Task: estimate the r²SCAN+rVV10 result for bis(tert-butylimido)bis(dimethylamido)molybdenum adsorbed on a full inhibitor layer of trimethoxy(propyl)silane (bound by Si(nPr)(OMe)3 + H* → SiC5H13O2* + CH4O; 2.8 per nm²) on amorphous SiO2 with 4.1 OH per nm² (1.45 nm² cell) (remark: one patch of a glass that a learned potential made; the slab has a lower form).
Answer: shortest H–Si distance between the molecule and an inhibitor (H in the molecule, Si in the inhibitor) 3.05 Å, height of the precursor Mo atom above the topmost heavy atom of the undisturbed layer 2.8 Å and net Bader charge of the adsorbed molecule 0.02 e

Task: estimate the r2SCAN meta-GGA result for an O atom (bonded to 2 In and 2 Ga; 3.44 Å from the defect) at interstitial H (charge -1; as a hydroxyl; nearest metals Zn at 2.2 Å, Zn at 2.3 Å, Ga at 2.4 Å, In at 2.7 Å and In at 3.0 Å) in amorphous-phase InGaZnO<sub>4</sub> (remark: not checked against measurements; a learned potential made the glass; it may ionize in a larger cell; metals trap two of the electrons, and in HSE06 such forms are almost never as stable as charge +1; includes a lasting rearrangement of the glass; without the cell's charged background, about 0.2 eV higher per unit of positive charge; with the core hole its sign may differ).
Answer: initial-state O 1s core-level binding energy shift relative to the O average in the defect-free film 0.17 eV and O 1s BE shift (initial state only, same atom, defective minus pristine) 0.27 eV